bare hexagonal La2O3(0001), Si atom (in C3H9Si; bonded to 3 C, and to O of the surface) of reacted SiHMe3 (split into C3H9Si (on O) and H (on La)), coverage 0.83 per nm² by PBEsol ΔSCF on r²SCAN+rVV10 geometries (remark: its lab check passed, but had no case like this; other products may be lower; a little less sure, as it converged slowly) -> binding energy Eb of the silicon 2p3/2 level with respect to the vacuum level of the surface without adsorbates (calibrated to one measured line) 105.36 eV
amorphous In-Ga oxide (In:Ga = 1:2), O atom (bonded to 1 In and 2 Ga at 1.79 to 2.10 Å), defect-free, quenched sample 6 by r²SCAN with semicore states (remark: such values missed their lab check; a learned potential made the glass; the sign means little, as η is near 1) -> nuclear quadrupole coupling constant C_Q of ¹⁷O 4.59 MHz
N on O's site in amorphous Ga-Zn oxide (Ga:Zn = 5:1), at an O site originally bonded to Ga at 1.84 Å, Ga at 1.88 Å, Ga at 1.90 Å by r2SCAN (remark: a learned potential made the glass; not checked against measurements, and a related check on crystals missed; one site in one model) -> energy change on filling the oxygen vacancy from ½N2 (charge 0 before and -1 after, Fermi level at the conduction band edge, negative if favourable) -1.00 eV, energy change on filling the oxygen vacancy from ½N2 (charge +2 before and -1 after, Fermi level at the conduction band edge, negative if favourable) -1.82 eV
amorphous InGaO_x (In/Ga = 2/1), O atom (bonded to 1 In and 3 Ga; to 1 In and 2 Ga without the defect; 3.24 Å from the defect) at an O vacancy holding one H (charge -1; as H on metal; the missing O was bonded to 2 In and 1 Ga; nearest metals Ga at 1.5 Å, In at 2.0 Å, In at 2.6 Å, In at 3.2 Å and Ga at 3.2 Å) by HSE06 on r²SCAN geometries (remark: such values missed their lab check; a learned potential made the glass; it may ionize in a larger cell; metals trap two of the electrons, and in HSE06 such forms are almost never as stable as charge +1) -> nuclear quadrupole coupling constant C_Q of ¹⁷O 3.35 MHz
homogeneous gas-phase protolytic reaction between GeCl4 and CH3C(O)OH producing GeCl3OC(CH3)(O) and HCl by ωB97X-D3(BJ) -> Ge-O distance (new bond, first product) 1.79 Å, Mayer's bond order for the new germanium-oxygen bond in the first-listed product 1.04, first product's Hirshfeld charge on germanium 0.48 e, new H–Cl bond length in the second product 1.28 Å, Mayer bond order of the second product's new hydrogen–chlorine bond 0.99
reaction Ti(N(CH3)2)2Cl2* → Ti(CH3NCH2)(N(CH3)2)Cl2* + H* on Al-terminated Al3Ti(110) precovered with 5.0 C2H5 per nm², surface cell area 1.4 nm² by rev-vdW-DF2 (remark: this method missed its lab check on clean surfaces' barriers; the barrier may be too high, as the path starts above the reactants' lowest state; the program warned about an electronic state; the layer rearranges into a higher form than its reference, and a lower one may exist) -> activation energy from the adsorbed reactant 2.19 eV, saddle-point energy with respect to the gaseous reactant 1.67 eV
4H-SiC (P63mc), Al on Si's site next to a vacancy of C, 4H polytype, charge -1, Cs symmetry, local vibrational mode: the only one, mostly of atoms other than the defect's Al, in a phonon gap by HSE06 at r²SCAN's lattice (remark: its lab check passed, but had no case like this; the ground state's spin is unsure) -> ω_harm 694 1/cm
dissociation of adsorbed O2 into 2 adsorbed O on Ru(10-15) precovered with 2.4 N,N'-dimethylacetamidinate per nm², 1.69 nm² cell, Me-amd: N,N'-dimethylacetamidinate by optB88-vdW//rev-vdW-DF2 (remark: the same calculation in rev-vdW-DF2 missed its lab check on clean surfaces' barriers; an adsorbed state may be short-lived; it may split as it lands) -> activation energy from the adsorbed reactant 0.00 eV
InGaZnO4 (R3m) with W on 4% of the Ga sites (4.9×10²⁰ cm⁻³), crystal with Ga and Zn in separate layers, periodic array of neutral dopants, at the undoped r2SCAN lattice, site symmetry 3m, no spin-orbit coupling by LAK on r²SCAN geometries (remark: not checked against measurements; another form is close in energy, and other methods may prefer it) -> average position of the lowest minority-spin W d state in the conduction band above E_VBM 4.40 eV, E_min(W d, minority spin, CB) − E_VBM 4.30 eV, E_top(lowest minority-spin W d, CB) − E_VBM 4.44 eV, filling of the lowest minority-spin W d level in the conduction band 0.0 %, PDOS weight on W of the lowest minority-spin W-d conduction-band level 54 %
cubic Y2O3 (Ia-3), interstitial H next to interstitial H, charge +1, spin 1/2, about C1 symmetry, nucleus: O with 4 Y at 2.24 to 2.32 Å and 1 H at 2.54 Å, 2.54 Å from the atom with the most spin by HSE06 (remark: this charge is never the stable one) -> principal component of A(¹⁷O) with the smallest absolute value -3.71 MHz, ¹⁷O principal hyperfine coupling constant (middle by magnitude) -3.80 MHz, ¹⁷O HFC principal value Aii (greatest in magnitude) -31.0 MHz, core-polarization contribution to the ¹⁷O isotropic hyperfine coupling constant 7.57 MHz
α-quartz SiO2(10-10) with a vicinal silanol density of 7.6 nm⁻², band of the bend of OH bonded to Hf and Si (the lower in wavenumber of 2 such; one mode per cell) at the reacting site after the step O-H* + HfCl4 → O-HfCl3* + HCl, cell area 1.3 nm² by PBEsol (remark: not checked against measurements; the product may have lower forms; rough, from few k-points) -> IIR per cell (in-plane, x + y) 7.2 km/mol
hydroxylated α-Al2O3(0001) surface with 15.3 bridging OH groups per nm², band of the antisymmetric C-H stretch of CH3 bonded to N (the lower in wavenumber of 2 such; 2 modes per cell) at the reacting site before the step O-H* + O-SiMe2(NMe2)* → (O)2SiMe2* + HNMe2 (earlier: SiMe2(NMe2)2 binds at O-H and loses NMe2 as HNMe2), cell area 1.4 nm² by r²SCAN+rVV10 (remark: not checked against measurements) -> IR band intensity per simulation cell (electric field along the surface normal) 20 km/mol
pristine monoclinic WO3(001), etch step *W + *OH + HF(g) → *W-F + H2O(g) (HF turning OH into H2O; once the site has reacted with 1 HF), 1.08 nm² surface cell by r²SCAN+rVV10 -> change in zero-point energy from the adsorbed state to the transition state -0.02 eV, ZPE correction to the transition-state energy (vs. separated reactants) 0.06 eV, change in zero-point energy on adsorption, before reaction 0.07 eV, ZPE correction to the reaction energy (separated reactants → separated products) 0.03 eV
a-InGaZnO (In:Ga:Zn = 1:1:2), O atom (neighbours In at 2.04 Å (which has 5 O), In at 2.12 Å (6 O), In at 2.23 Å (6 O), Zn at 2.25 Å (5 O); 3.05 Å from the defect) at an O vacancy (charge +2; the missing O was bonded to 2 In, 1 Ga and 1 Zn; nearest metals In at 2.3 Å, Zn at 2.5 Å, Ga at 2.8 Å, In at 2.8 Å and Ga at 3.0 Å), broadened by 1 eV, energy scale aligned to the experimental peak of ZnO by LAK with a full core hole on r²SCAN geometries (remark: such values missed their lab check; a learned potential made the glass) -> photon energy at which the O K-edge absorption cross section first reaches 0.25 Mb 531.17 eV, O K-edge XAS centroid (528–548 eV) 538.20 eV, O K-edge XAS peak position (1st of 3 peaks) 534.1 eV, O K-edge NEXAFS peak energy (2nd peak out of 3) 537.9 eV, O K-edge XANES peak position (peak 3 of 3) 541.1 eV
Hf0.5Zr0.5O2 on SiO2/Si(001), O atom (bonded to 1 H at 0.98 Å, 1 Zr at 2.25 Å and 2 Hf at 2.27 Å; bonded to the added H; 4.4 Å into the amorphous Hf0.5Zr0.5O2 from the SiO2/Hf0.5Zr0.5O2 interface nearest the channel's upper face) at interstitial H (charge +1; 4.9 Å into the amorphous Hf0.5Zr0.5O2 from the SiO2/Hf0.5Zr0.5O2 interface nearest the channel's upper face) in a stack by PBEsol ΔSCF on HSE06 geometries (remark: atoms' shifts narrowly missed their lab check; one small model of the interface; a final state kept from drawing electrons into an empty level; includes this model's interface dipole) -> EB(O 1s) − mean EB(O 1s, interior of defect-free a-SiO2 on the upper channel face) 0.31 eV, initial-state (ground-state) contribution to the O 1s CLS vs. the mean line in defect-free amorphous SiO2 on the upper face of the channel 1.01 eV, final-state part of the O 1s CLS referenced to the defect-free amorphous SiO2 mean line on the channel's upper face -0.70 eV
insertion channel of the gas-phase SiCl2 + RhCl(PF3)2 reaction leading to Rh(SiCl3)(PF3)2 by ωB97X-D3(BJ) -> R_Rh–Cl (reacting bond in reactant 1) 2.26 Å, MBO of the reacting Rh–Cl bond in reactant 1 0.86, first reactant's Hirshfeld charge on rhodium 0.13 e